Simulation summary

- gaseous Cr(C2H4)(CO)5⁺, doublet, cation of: pentacarbonyl(ethylene)chromium: ωB97X-D3(BJ) center-to-ligand d_min(Cr–C) 1.939 Å, longest center-to-ligand Cr–C distance 2.321 Å, smallest carbon–chromium–carbon angle 88 °, largest angle subtended at Cr by two C atoms 180 °, smallest C-Cr-C2H4 angle 90 degrees, largest C-Cr-C2H4 angle 180 degrees
- alpha-Al2O3 in R-3c, F on O's site next to Zn on Al's site, charge +1, spin 1/2, about C1 symmetry, nucleus: Zn with 4 O at 1.88 to 2.17 Å, part of the defect, 2.4 Å from the atom with the most spin: PBEsol on HSE06 geometries (remark: the isotropic part lacks core polarization) ⁶⁷Zn isotropic hyperfine interaction A_iso -15.6 MHz, ⁶⁷Zn dipolar hyperfine coupling T (A∥ = a_iso + 2T) -7.18 MHz
- MgO, F dopant on an O site complexed with a F dopant on an O site, charge +1, spin 1/2, about D2h symmetry, nucleus: Mg with 4 O at 2.02 to 2.09 Å, with the most spin, mean of 2 alike: DD-PBE0 on HSE06 geometries (remark: this charge is never the stable one) CQ(²⁵Mg) -4.74 MHz, net spin within the atom's Voronoi cell 0.157 electrons
- tetragonal HfSiO4 in I41/amd, No. 141, B dopant on a Si site complexed with a F dopant on an O site, charge -1, spin 1/2, about Cs symmetry, nucleus: O with 1 B at 1.46 Å and 2 Hf at 2.09 to 2.21 Å, 1.46 Å from the atom with the most spin, mean of 2 alike: PBEsol on HSE06 geometries (remark: this charge is never the stable one) ¹⁷O hyperfine coupling (Axx + Ayy + Azz)/3 -23.8 MHz, anisotropic ¹⁷O hyperfine coupling constant b (A∥ = a + 2b) -4.58 MHz, nuclear quadrupole coupling constant of ¹⁷O -3.63 MHz, net spin within the atom's Voronoi cell 0.040 electrons